{"compound": "rhombohedral GeSi4C2", "space_group": "R3m", "system": "+1.5% biaxial strain in the (0001) plane", "method": "hybrid DFT (HSE06)", "calculated energy gap [eV]": 0.0}